Computed values

With ωB97M-V/C-PCM//B3LYP-D4, we obtain for F⁻-induced Si–C bond rupture in Si(OH)$_3$-CH$_2$SiH$_3$ (a molecular model of SiC or SiCO) in aqueous media (1 M etchant, 6 more waters treated explicitly, associative channel) (remark: this method missed its lab check) a Gibbs energy of activation at 25 °C taken as the largest increase from the reactants or any preceding minimum of 132.3 kJ mol⁻¹ and a log10 of the Eyring rate constant per bond (s⁻¹) at 25 °C and 1 M etchant of -10.4.
Calculations on an isolated system of one neutral calcium atom and one neutral iron atom (lowest-energy state found, ratio of the interatomic potential to the unscreened nuclear repulsion) with scalar-relativistic r2SCAN (remark: not checked against measurements) yield a φ(r = 1.8 Å) of 0.000108, a φ(r = 2 Å) of -2.03e-05 and a φ(r = 2.2 Å) of -0.000151.
With transition-state theory on PBEsol, we obtain for a single Rh adatom on a 3% biaxially compressed Rh(111) surface (remark: not checked against measurements; only a scale, as the barrier is under 3 kT) an adatom hop rate per path along the easy diffusion direction at 400 °C of 1.3e+11 s⁻¹.
Calculations on the reaction O-H* + WCl5 → O-WCl4* + HCl at a full inhibitor layer of acetylacetone (enol) (bound by Hacac + OH* → C5H7O2* + H2O; 3.6 per nm²), less one molecule per cell, on a-Al$_2$O$_3$ with a surface OH coverage of 7.2 per nm² (1.11 nm² supercell) with r2SCAN+rVV10 (remark: one patch of a glass that a learned potential made; the slab has a lower form) yield a r‡(H–Cl) for the reacting atoms of 1.60 Å, a r‡(W–O) for the reacting atoms of 1.79 Å, a r‡(O–H) for the reacting atoms of 1.16 Å and a r‡(W–Cl) for the reacting atoms of 3.06 Å.
Calculations on MoCl5 adsorbed on a full inhibitor layer of acetic acid (bound by AcOH → C2H3O* + O* + ½ H2; 3.9 per nm²) on clean Mo(110) surface (1.54 nm² supercell) with transition-state theory on rev-vdW-DF2//r2SCAN+rVV10 (remark: not checked against measurements; with estimated vibrations) yield an Arrhenius activation energy of molecular desorption at 400 °C of 1.64 eV, a log10(k$_{des}$/s⁻¹) for molecular desorption at 250 °C of 2.2, a log10(k$_{des}$/s⁻¹) for molecular desorption at 400 °C of 5.8 and a log10(k$_{des}$/s⁻¹) for molecular desorption at 550 °C of 8.0.
With r2SCAN-D4//ωB97X-D3(BJ), we obtain for gaseous Ga(iPr) (name: isopropylgallium) (remark: this method's mean absolute error is over its lab check's limit) a vertical ionisation energy (VIE) of 7.21 eV.
With DFT-r2SCAN, we obtain for a Ga atom (bonded to 5 O; to 6 O without the defect; 2.58 Å from the defect) at an O vacancy (charge +2; the missing O was bonded to 4 Ga; nearest metals Ga at 1.9 Å, Ga at 2.1 Å, Ga at 2.4 Å, Ga at 2.6 Å and Ga at 3.1 Å) in amorphous Ga2O3 (remark: such values missed their lab check; a learned potential made the glass) a ⁷¹Ga quadrupolar coupling constant C_Q of 16.9 MHz and an electric field gradient asymmetry parameter of 0.24.
Calculations on an O atom (bonded to 3 Ga at 1.85 to 1.99 Å) (the lower in coupling of 2 such) in a-GaZnO (Ga:Zn = 5:1) (non-defective cell, melt-quench realization 1) with HSE06 on r2SCAN geometries (remark: such values missed their lab check; a learned potential made the glass) yield a ¹⁷O C_Q of 5.74 MHz.